Computed values

| compound | symmetry | method | volume per atom [Å^3/atom] |
|---|---|---|---|
| orthorhombic Ti₇Ga₂Sn₂B₈ | Pmn2₁, no. 31 | r2SCAN | 12.2 |
| CsTi12B6O6N6 | P-62m | r2SCAN+rVV10 | 11.4 |
| Ba24Th7TiS56 | Amm2 | r2SCAN+rVV10 | 27.9 |
| BaTm2O4 | Pnma | r2SCAN | 14.9 |